crystal  space group  system  theory  remark  result
MnFePt4Ga2  P4/mmm  -  PBEsol  without LO-TO splitting  highest optical phonon frequency at Γ 252 cm^-1
PtPd3Fe4  I4/mmm  no spin  PBEsol  -  average volume per atom 12.3 Å3/atom